Calculated properties

According to HSE06@PBE, Ga2InPAs2 (space group Imm2) has a calculated band-gap energy of 1.20 eV.